Calculated properties

bare Mo(110) substrate, ordered monolayer of the phosphonic acid C18H39O3P (R-PO(OH)2 → RPO3H* + ½ H2, R = octadecyl), packing density 3.58 molecules/nm², 1 per supercell
functional: BEEF-vdW on rev-vdW-DF2 geometries
remark: this kind of calculation missed its lab check; such changes were mostly too negative
coating-induced work function change: -1.73 eV

clean TiN (100) facet, reaction [C4H10O3P]* + Ru(PhEt)(Et-chd) → [C4H10O3P]Ru(PhEt)* + Et-chd (Ru(PhEt)(Et-chd) = (1-ethyl-1,4-cyclohexadiene)(ethylbenzene)ruthenium) at a full inhibitor layer of butylphosphonic acid (bound by BuPO3H2 → PC4H10O3* + ½ H2; 5.6 per nm²), 10 Pa gas pressure, 1.78 nm² cell
functional: transition-state theory on optB88-vdW//r2SCAN+rVV10
remark: not checked against measurements; from a constrained structure, not a true saddle; with estimated vibrations
log10 of the reaction probability at 250 °C: -85.4

In-O cleavage by HCl(aq) in a model of In silicate (cluster: [In(OH)3-OSi(OH)3]⁻), with 3 extra waters treated explicitly, 1 mol L⁻¹ preassembled etchant, metal first coordinates the incoming group
functional: LC-ωPBE-D3(BJ)/SMD//B3LYP-D4
remark: this method missed its lab check; the change with temperature is unreliable; the metal has fewer neighbors than in many solids, so may react far more easily than its film; the metal may hold too few waters; ωB97M-V's barriers on metals are below measured ones; forms with a further bridge, which can be much lower, were left out
base-10 logarithm of the per-bond Eyring rate in s⁻¹ at 80 °C and a pre-associated etchant concentration of 1 mol L⁻¹: 8.1

P–Au pair (neutral atoms, isolated), lowest-energy state found, classical scattering from the repulsive branch, as a function of c.m. collision energy
functional: scalar-relativistic MP2
remark: not checked against measurements
cross section for momentum transfer at an energy of 100 eV: 4.03 Å²
cross section for momentum transfer at an energy of 300 eV: 2.57 Å²
cross section for momentum transfer at an energy of 1000 eV: 1.37 Å²